Computed values

c-boron nitride, Zr incorporated on the B sublattice, neutral, 1 unpaired electron by r²SCAN → displacement of Zr from the lattice site 0.15 Å